Calculated properties

formula  theory  remark  result
a-YSiOxNy (Y:Si = 83:17, O:N = 57:43)  r2SCAN+rVV10  a learned potential made the glass  harmonic lattice specific heat CV at 500 K 0.523 J/(g K); harmonic lattice specific heat CV at 600 K 0.540 J/(g K)
a-Sb0.23Te0.38Se0.39  r2SCAN+rVV10  a learned potential made the glass  harmonic lattice specific heat CV at 500 K 0.230 J/(g K); harmonic lattice specific heat CV at 600 K 0.231 J/(g K)
Fe0.67B0.33 metallic glass  r²SCAN  a learned potential made the glass  harmonic lattice specific heat CV at 100 K 0.224 J/(g K); harmonic lattice specific heat CV at 150 K 0.336 J/(g K); harmonic lattice specific heat CV at 200 K 0.410 J/(g K); harmonic lattice specific heat CV at 250 K 0.461 J/(g K); harmonic lattice specific heat CV at 300 K 0.495 J/(g K); harmonic lattice specific heat CV at 400 K 0.538 J/(g K)
a-In0.95Ga0.05Ox  r2SCAN+rVV10  a learned potential made the glass  harmonic lattice specific heat CV at 100 K 0.168 J/(g K); harmonic lattice specific heat CV at 150 K 0.241 J/(g K); harmonic lattice specific heat CV at 200 K 0.296 J/(g K); harmonic lattice specific heat CV at 250 K 0.336 J/(g K); harmonic lattice specific heat CV at 300 K 0.364 J/(g K); harmonic lattice specific heat CV at 400 K 0.398 J/(g K)